First-principles data

Crystal  Space group  Method  Result  observed
SrCaCuAl  R3m  r2SCAN+rVV10  saturation magnetisation μ_0M_s 0.026 T; P(EF) 17 %  -
SrEuI2F2  P4mm  r2SCAN+rVV10  saturation magnetisation μ_0M_s 0.52 T  -
hcp Co  P63/mmc  DFT-r2SCAN  saturation magnetisation μ_0M_s 1.92 T; P(EF) -68 %  saturation magnetisation 1.82 T (hcp)
EuYbH2I2  P4mm  r2SCAN+rVV10  saturation magnetisation μ_0M_s 0.57 T  -